Simulation summary

1. indium gallium zinc oxide (ZnInGaO4) (R3m), zinc-site manganese, ordered structure, charge state +3, 2 unpaired electrons: DFT-r2SCAN distance from Mn to O (the 3 nearest O) 1.73 Å, stretching force constant between Mn and O (the 3 nearest O) 20.2 eV/Å², distance from Mn to O (the 4th nearest O) 1.78 Å, stretching force constant between Mn and O (the 4th nearest O) 12.4 eV/Å², distance from Mn to O (the 5th nearest O) 2.27 Å, stretching force constant between Mn and O (the 5th nearest O) -2.4 eV/Å²